{"compound": "PdSiS4", "space_group": "P-1", "method": "SCAN+rVV10", "average volume per atom [Å³/atom]": 18.6}